{"compound": "Mg6Pd2Ga", "space_group": "P-3m1", "method": "PBEsol", "B0 [GPa]": 63}